Calculated properties

cadmium selenide [R-3m] | B3LYP | theoretical band gap: 1.9 eV; vs measured: CdSe (P63mc): band gap 1.7 eV (bulk)
CdCoC4N4Se4 [I-4] | HISS | theoretical band gap: 4.1 eV
BaCu2O2 [I41/amd] | evGW0@r2SCAN | theoretical band gap: 2.2 eV
Ga3AlPSb3 [R3m], (0001) in-plane biaxial strain of +1% | HSE | theoretical band gap: 0.0 eV
Mo4AlSn [I422] | LDA | theoretical band gap: 0.0 eV
Sn3SiS4Se4 [P2/m], keeping the Sn3GeS4Se4 lattice | HSE06+D3(BJ) | theoretical band gap: 1.4 eV
NbIrGa5 [P4/mmm] | HSE12s | theoretical band gap: 0.0 eV
indium oxide [Cmc21] | vdW-DF-cx | theoretical band gap: 1.2 eV; vs measured: In2O3 (Ia-3): band gap 2.8 eV (indirect)
Te2O2SeS [Pm], +1% biaxial strain in the (001) plane | r2SCAN+D3(BJ) | theoretical band gap: 1.5 eV
Cd3Zn5Se4Te4 [R3m], uniaxially strained by -2.25% along [0001] | HSE | theoretical band gap: 1.0 eV
PuGa [Pm-3m] | HSE | theoretical band gap: 0.0 eV
CuO2F [C2221], (001) in-plane biaxial strain of -2% | PBEsol+DMFT | theoretical band gap: 0.0 eV
eriochalcite (H4CuO2Cl2) | PBEsol+D3(BJ) | theoretical band gap: 0.6 eV
Na2OsCl6 [R-3], (0001) in-plane biaxial strain of -1% | HSE (remark: doubtful) | theoretical band gap: 1.5 eV
CZTS [Ama2], uniaxially strained by +2.4% along [100] | HSE | theoretical band gap: 0.0 eV
Cu2ZnIn2S5 [Cm] | r²SCAN | theoretical band gap: 0.4 eV